DFT results

compound & system & theory & remark & resonant phonon-scattering frequency [THz] \\
\hline
β-silicon carbide & rhodium at the silicon position, q = +1 & HSE06 (partly with r2SCAN force constants) + T-matrix & not checked against measurements; the defect's scattering is probably a little low; a weak resonance can come from the cell's size; from a small supercell, whose images affect the defect strongly & 4.6 \\